According to B2GP-PLYP-D3(BJ)//ωB97X-D3(BJ), gaseous BCl(NMe2) (name: chloro(dimethylamido)boron) (remark: not checked against measurements) has a vertical ionization energy of 7.83 eV, an ionization energy (adiabatic) of 6.35 eV, a VEA of 0.02 eV, an electron affinity E(optimized neutral) − E(optimized anion) of 0.44 eV and an anion vertical detachment energy of 1.02 eV.
According to r2SCAN-D4//ωB97X-D3(BJ), gaseous WO2(OH)2 (name: dihydroxodioxotungsten) (remark: not checked against measurements) has a vertical ionization energy of 10.94 eV, an ionization energy (adiabatic) of 10.50 eV, an electron affinity E(optimized neutral) − E(optimized anion) of 0.91 eV and an anion vertical detachment energy of 2.29 eV.
At the ωB97M-V//ωB97X-D3(BJ) level, gaseous Zr(NEt2)4 (name: tetrakis(diethylamido)zirconium) (remark: not checked against measurements) shows a vertical ionization energy of 7.14 eV and an ionization energy (adiabatic) of 6.65 eV.
According to PBE0-D3(BJ)//ωB97X-D3(BJ), gaseous NbS2 (name: niobium disulfide) (remark: not checked against measurements) has a vertical ionization energy of 8.02 eV, an ionization energy (adiabatic) of 7.99 eV, a VEA of 1.96 eV, an electron affinity E(optimized neutral) − E(optimized anion) of 2.18 eV and an anion vertical detachment energy of 2.43 eV.
At the B2GP-PLYP-D3(BJ)//ωB97X-D3(BJ) level, gaseous GeH(OH) (name: hydrido(hydroxo)germanium) (remark: not checked against measurements) shows a vertical ionization energy of 9.27 eV, an ionization energy (adiabatic) of 8.97 eV, a VEA of 0.34 eV, an electron affinity E(optimized neutral) − E(optimized anion) of 0.51 eV and an anion vertical detachment energy of 0.58 eV.
According to B2GP-PLYP-D3(BJ)//ωB97X-D3(BJ), gaseous ZrO2 (name: zirconium dioxide) (remark: not checked against measurements; spin-contaminated) has a vertical ionization energy of 9.48 eV.
At the ωB97M-V//ωB97X-D3(BJ) level, gaseous Nb(NtBu)Cl (name: (tert-butylimido)chloroniobium) (remark: not checked against measurements) shows a vertical ionization energy of 7.00 eV and an ionization energy (adiabatic) of 6.82 eV.
At the ωB97M-V//ωB97X-D3(BJ) level, gaseous Bi(SH)3 (name: tris(sulfanyl)bismuth) (remark: not checked against measurements) shows a vertical ionization energy of 9.15 eV, an ionization energy (adiabatic) of 8.57 eV, a VEA of 0.67 eV, an electron affinity E(optimized neutral) − E(optimized anion) of 1.51 eV and an anion vertical detachment energy of 3.00 eV.
According to B2GP-PLYP-D3(BJ)//ωB97X-D3(BJ), gaseous Ti(NMe2)(OH) (name: (dimethylamido)(hydroxo)titanium) (remark: not checked against measurements) has a vertical ionization energy of 6.24 eV and an ionization energy (adiabatic) of 6.09 eV.
According to ωB97M-V//ωB97X-D3(BJ), gaseous VCl4 (name: vanadium tetrachloride) (remark: not checked against measurements; unsure, as CCSD(T) disagrees) has a vertical ionization energy of 9.72 eV, an ionization energy (adiabatic) of 9.51 eV, an electron affinity E(optimized neutral) − E(optimized anion) of 4.28 eV and an anion vertical detachment energy of 4.71 eV.
According to ωB97M-V//ωB97X-D3(BJ), gaseous Pd(CO) (name: carbonylpalladium) (remark: not checked against measurements) has a vertical ionization energy of 8.49 eV, an ionization energy (adiabatic) of 8.34 eV, a VEA of 0.24 eV, an electron affinity E(optimized neutral) − E(optimized anion) of 0.26 eV and an anion vertical detachment energy of 0.27 eV.
At the ωB97M-V//ωB97X-D3(BJ) level, gaseous MoF4(OH) (name: tetrafluoro(hydroxo)molybdenum) (remark: not checked against measurements) shows a vertical ionization energy of 10.26 eV, a VEA of 2.31 eV, an electron affinity E(optimized neutral) − E(optimized anion) of 3.00 eV and an anion vertical detachment energy of 3.62 eV.
According to PBE0-D3(BJ)//ωB97X-D3(BJ), gaseous acac (name: the neutral radical of the acetylacetonato ligand) (remark: not checked against measurements) has a vertical ionization energy of 9.45 eV, an AIE (cation rearranges) of 8.37 eV, a VEA of 2.43 eV and an anion vertical detachment energy of 2.92 eV.
At the B2GP-PLYP-D3(BJ)//ωB97X-D3(BJ) level, gaseous SnH2I (name: dihydridoiodotin) (remark: not checked against measurements) shows a vertical ionization energy of 8.23 eV, an ionization energy (adiabatic) of 7.50 eV and an electron affinity E(optimized neutral) − E(optimized anion) of 2.65 eV.
At the PBE0-D3(BJ)//ωB97X-D3(BJ) level, gaseous GeMe(CF3) (name: methyl(trifluoromethyl)germanium) (remark: not checked against measurements) shows a vertical ionization energy of 9.25 eV, an ionization energy (adiabatic) of 8.69 eV, a VEA of 1.28 eV, an electron affinity E(optimized neutral) − E(optimized anion) of 1.42 eV and an anion vertical detachment energy of 1.52 eV.
At the B2GP-PLYP-D3(BJ)//ωB97X-D3(BJ) level, gaseous SiF2 (name: silicon difluoride) shows a vertical ionization energy of 11.07 eV, an ionization energy (adiabatic) of 10.64 eV and an electron affinity E(optimized neutral) − E(optimized anion) of 0.27 eV.
According to CCSD(T)//ωB97X-D3(BJ), gaseous Hf(NMe2)(OH) (name: (dimethylamido)(hydroxo)hafnium) (remark: not checked against measurements) has a vertical ionization energy of 6.52 eV, an ionization energy (adiabatic) of 6.24 eV, an electron affinity E(optimized neutral) − E(optimized anion) of 0.09 eV and an anion vertical detachment energy of 0.27 eV.
According to r2SCAN-D4//ωB97X-D3(BJ), gaseous SeBr(NH2) (name: amidobromoselenium) (remark: not checked against measurements) has a vertical ionization energy of 8.72 eV, an ionization energy (adiabatic) of 8.47 eV, a VEA of 0.28 eV, an AEA to a weakly bound anionic complex of fragments of 1.87 eV and a vertical detachment energy of the anion (weakly bound fragments) of 3.61 eV.
At the B2GP-PLYP-D3(BJ)//ωB97X-D3(BJ) level, gaseous thiophene shows a vertical ionization energy of 9.02 eV and an ionization energy (adiabatic) of 8.76 eV.
According to CCSD(T)//ωB97X-D3(BJ), gaseous Ga(allyl)2 (name: bis(allyl)gallium) (remark: not checked against measurements) has a vertical ionization energy of 6.71 eV, an ionization energy (adiabatic) of 5.95 eV, a VEA of 1.22 eV, an electron affinity E(optimized neutral) − E(optimized anion) of 1.63 eV and an anion vertical detachment energy of 1.89 eV.
At the r2SCAN-D4//ωB97X-D3(BJ) level, gaseous SiCl3(OMe) (name: trichloro(methoxy)silane) (remark: not checked against measurements) shows a vertical ionization energy of 10.65 eV, an ionization energy (adiabatic) of 10.24 eV, an electron affinity E(optimized neutral) − E(optimized anion) of 0.51 eV and an anion vertical detachment energy of 2.59 eV.
According to ωB97M-V//ωB97X-D3(BJ), gaseous SiBr(OMe) (name: bromo(methoxo)silicon) (remark: not checked against measurements) has a vertical ionization energy of 9.53 eV, an ionization energy (adiabatic) of 9.01 eV, a VEA of 0.10 eV, an electron affinity E(optimized neutral) − E(optimized anion) of 0.49 eV and an anion vertical detachment energy of 0.94 eV.
According to r2SCAN-D4//ωB97X-D3(BJ), gaseous Rh(PF3)4 (name: tetrakis(trifluorophosphine)rhodium) (remark: not checked against measurements) has a vertical ionization energy of 8.04 eV, an ionization energy (adiabatic) of 6.94 eV, a VEA of 2.68 eV, an electron affinity E(optimized neutral) − E(optimized anion) of 3.80 eV and an anion vertical detachment energy of 4.71 eV.
According to CCSD(T)//ωB97X-D3(BJ), gaseous PtI3 (name: platinum triiodide) (remark: not checked against measurements) has a vertical ionization energy of 8.51 eV and an electron affinity E(optimized neutral) − E(optimized anion) of 3.93 eV.
According to r2SCAN-D4//ωB97X-D3(BJ), gaseous HfCp(OH)2 (name: (cyclopentadienyl)dihydroxohafnium) (remark: not checked against measurements) has a vertical ionization energy of 6.05 eV, an ionization energy (adiabatic) of 5.95 eV, an electron affinity E(optimized neutral) − E(optimized anion) of 0.06 eV and an anion vertical detachment energy of 0.55 eV.
According to CCSD(T)//ωB97X-D3(BJ), gaseous GeMe2Br2 (name: dibromodimethylgermane) (remark: not checked against measurements) has a vertical ionization energy of 10.22 eV, an ionization energy (adiabatic) of 9.65 eV, an electron affinity E(optimized neutral) − E(optimized anion) of 0.88 eV and an anion vertical detachment energy of 2.62 eV.
At the B2GP-PLYP-D3(BJ)//ωB97X-D3(BJ) level, gaseous SiCl2(PH3) (name: dichloro(phosphine)silicon) (remark: not checked against measurements) shows a vertical ionization energy of 8.51 eV, an ionization energy (adiabatic) of 7.73 eV, an AEA to a weakly bound anionic complex of fragments of 0.96 eV and a vertical detachment energy of the anion (weakly bound fragments) of 1.54 eV.
At the CCSD(T)//ωB97X-D3(BJ) level, gaseous SiMe2(nBu) (name: butyldimethylsilicon) (remark: not checked against measurements) shows a vertical ionization energy of 7.07 eV, an ionization energy (adiabatic) of 5.81 eV, a VEA of 0.35 eV and an anion vertical detachment energy of 1.53 eV.
According to r2SCAN-D4//ωB97X-D3(BJ), gaseous SiHCl (name: chlorosilylene) (remark: this method's mean absolute error is over its lab check's limit) has a vertical ionization energy of 9.21 eV and an electron affinity E(optimized neutral) − E(optimized anion) of 1.37 eV.
According to ωB97M-V//ωB97X-D3(BJ), gaseous TaH5 (name: tantalum pentahydride) (remark: not checked against measurements) has a vertical ionization energy of 11.06 eV, an AIE (cation rearranges) of 8.52 eV, a VEA of 1.14 eV, an electron affinity E(optimized neutral) − E(optimized anion) of 1.40 eV and an anion vertical detachment energy of 1.68 eV.
At the ωB97M-V//ωB97X-D3(BJ) level, gaseous BCl(NMe2)2 (name: chlorobis(dimethylamino)borane) shows a vertical ionization energy of 8.20 eV.
According to CCSD(T)//ωB97X-D3(BJ), gaseous CH2I2 (name: diiodomethane) has a vertical ionization energy of 9.24 eV.